Si–O bond cleavage in SiF3-OPO(OH)2 (a cluster model of phosphosilicate glass) by HF2⁻ in aqueous solution, 3 further explicit waters, etchant at 1 mol/L, associative path by ωB97M-V/SMD//B3LYP-D4 (remark: this method missed its lab check) => relative electronic energy of intermediate 3 (adduct, separated reactants as zero) -163.1 kJ/mol, electronic energy of the fourth transition state relative to the separated reactants (Si-O breaks and H transfer) -123.8 kJ/mol, E(adduct INT4) − E(separated reactants) -147.4 kJ/mol, electronic energy of the fifth transition state relative to the separated reactants (Si-F forms and H transfer) -132.0 kJ/mol, electronic energy change from the separated reactants to the fifth intermediate (an adduct) -194.8 kJ/mol, electronic energy of the sixth transition state relative to the separated reactants (Si-O breaks) -153.8 kJ/mol
interstitial O at the asymmetric 35.4° grain boundary (1 -4 1)/(-11 -4 5) (Σ27) in bcc Mo, site ranked 83 of 87 from the most stable by a learned potential, 0.79 solute atoms per nm² by r2SCAN + Landauer transport (remark: this method missed its lab check on pure metals' clean boundaries; it moved off that site as it relaxed) => added area-specific resistance vs. the undoped boundary 0.043 fΩ m², RA 0.988 fΩ m², R̄ (incident from (1 -4 1) grain) 55.0 %, R̄ (incident from (-11 -4 5) grain) 54.3 %, Landauer conductance per unit cross-sectional area 0.5531 ×10¹⁵ S/m²
rearranged model of free-OH-bearing amorphous SiO2 with HCl adsorbed at an areal density of 4.1 nm⁻², removal of one surface atom as H2O(g), 1.45 nm² cell by HSE06//r2SCAN+rVV10 (remark: not checked against measurements; a rebuilt layer, which a real surface needn't reach; an upper bound; one patch of a glass that a learned potential made) => ΔE_removal at the most favorable site found, with any ligands drawn from the surface 0.45 eV
transformation of Ti(OH)2(OOH)(NHTi(OH)3) into Ti(OH)3(OOH) and Ti(OH)3(NH2) by reaction with H2O under aqueous conditions, undissociated molecules at 1 mol/L in pure water, no explicit solvent by ωB97M-V/C-PCM//B3LYP-D4 (remark: checked against only a few measurements) => Gibbs free energy of reaction at 25 °C -49.7 kJ/mol
Si (Fd-3m), interstitial O at the perfect 60° dislocation, Burgers vector 1/2⟨110⟩, line along ⟨110⟩, glide plane (111), core structure: glide set, with a 5/7 ring and its core atoms paired along the line, one defect per 15.4 Å of line by HSE06 on r2SCAN geometries (remark: not checked against measurements) => equilibrium charge state q at the dislocation core for EF = E_VBM + Eg/2 0.00 e, equilibrium charge state q in the bulk for EF = E_VBM + Eg/2 0.00 e
the gas-phase dissociative ionization e⁻ + tBuCOOH → (CH3)2CC(O)OH + CH3⁺ + 2 e⁻, parent molecule: pivalic acid by ωB97M-V//ωB97X-D3(BJ) => thermochemical reaction threshold ΔE(0 K) 13.04 eV
orthorhombic Hf0.5Zr0.5O2(100) on amorphous SiO2, O atom (bonded to 2 Hf at 2.10 to 2.33 Å and 2 Zr at 2.11 to 2.23 Å; 2.1 Å from the defect's centre; 3.0 Å into the orthorhombic Hf0.5Zr0.5O2 from the interface) at interstitial H (charge -1; 3.4 Å into the orthorhombic Hf0.5Zr0.5O2 from the interface) in a stack by r2SCAN ΔSCF on HSE06 geometries (remark: atoms' shifts narrowly missed their lab check; one small model of the interface; the alloy is an ordered stand-in) => core-level O 1s binding-energy shift (relative to the mean line inside the orthorhombic Hf0.5Zr0.5O2 without the defect) -0.19 eV
an isolated pair of neutral C and V atoms, lowest electronic state found, classical scattering by the repulsive part of the potential, by centre-of-mass energy by scalar-relativistic LDA (remark: not checked against measurements) => MTCS at 100 eV 1.82 Å², MTCS at 300 eV 1.07 Å², MTCS at 1000 eV 0.476 Å², MTCS at 3000 eV 0.191 Å²
platinum (Pt) (Fm-3m, cubic), in tension along [110], other stresses relaxed by r²SCAN (remark: a lower, probably false magnetic state was set aside) => Young's modulus E in the linear elastic regime 138 GPa
gas-phase ion-pair formation e⁻ + SnH2(vinyl) → SnH(vinyl)⁺ (rearranged) + H⁻ + e⁻ by PBE0-D3(BJ)//ωB97X-D3(BJ) (remark: not checked against measurements) => thermochemical reaction threshold ΔE(0 K) 7.81 eV
IGZO (InGaZnO4) (P2/m, monoclinic), vacancy-silicon pair (V_O–Si_Ga), with its cations ordered, on the O site with 1 Ga + 3 In neighbours at a mean 2.15 Å, net spin 1 μB at charge +2 and 0 μB at charge +1, in a metastable form at charge +1 by HISS + one-dimensional multiphonon theory with HSE06 coupling (remark: one charge is never the lowest (negative U); the pair isn't bound at some charges; near or past the s-wave limit, so it only shows fast capture; such values missed their lab check badly, and real capture can be far faster) => σn (direct multiphonon, 300 K, q = +2) 9.3e-12 cm²
(In, Sb) co-doped rutile TiO2 with 2 In and 2 Sb on Ti sites in 8 formula units, lowest arrangement found, stress-free, space group Cmmm, the ideal rutile cell's axes a ≤ b by LDA (remark: the same calculation in r2SCAN+rVV10 missed its lab check; functionals disagree on whether it's polar; undoped rutile TiO2 comes out much too soft) => soft TO mode frequency for E ∥ a 239 cm-1, soft-mode frequency along the b axis 239 cm-1, polar soft-mode frequency ωSM along c 21 cm-1, soft-mode share of the a-axis lattice permittivity 0.29, ratio of the soft-mode dielectric strength to the ionic permittivity along b 0.29, relative weight of the soft mode in the phonon part of the permittivity (E ∥ c) 0.99
S-for-Al substitution at the CSL interface of NiAl(110) and 3C-SiC(111) (Si-terminated), one solute atom per 1.16 nm², matched at 10:14 surface cells, rotated by 10.9°, SiC strained by 1.4% and -0.6% by r²SCAN (remark: this method missed its lab check; an idealized interface, with no sites tried inside the SiC) => Rice-Wang change in work of separation per solute atom, solute on the NiAl fracture surface (negative if embrittling) -0.15 eV, ΔW_sep (solute on the NiAl fracture surface) -0.02 J/m^2
amorphous In-Ga-Zn-O (In:Ga:Zn = 1:3:2), O atom (bonded to 2 In and 1 Ga at 1.82 to 2.23 Å), defect-free, quenched sample 3 by LAK on r2SCAN geometries (remark: such values missed their lab check; a learned potential made the glass) => C_Q (e²qQ/h) of ¹⁷O 3.74 MHz
the transition state in the aqueous cleavage of the Ge-Ge bond of GeH2(GeH3)-GeH3 (a cluster model of germanium) by HF, 3 further explicit waters, etchant at 1 mol/L, direct path with no adduct; at this point: Ge-F forms, Ge-Ge breaks and 4 H transfers by ωB97M-V/SMD//B3LYP-D4 => Wiberg bond order (WBO) of the germanium–germanium bond to the leaving group 0.11, central Ge atomic charge (IAO) 0.68 e, IAO atomic charge on the departing Ge atom -0.21 e, Ge-F WBO (bond being formed) 0.52
HF-induced splitting of In(OH)2(H2O)-PH2 (InP model cluster) at its In–P bond under aqueous conditions, 3 further explicit waters, etchant at 1 mol/L, an alternative to the lowest path found, a path on which the metal first binds the new group by ωB97M-V/SMD//B3LYP-D4 (remark: this method missed its lab check; the metal has fewer neighbors than in many solids, so may react far more easily than its film; the metal may hold too few waters; ωB97M-V's barriers on metals are below measured ones) => largest free energy barrier at 25 °C measured from the reactants or any preceding minimum 95.1 kJ/mol